Al$_{3}$FeMn$_{2}$ (space group P4/mmm, No. 123) (+6.75% shear strain between [001] and [110]) was studied in PBEsol+SOC, where its computed energy band gap equals 0.0 eV.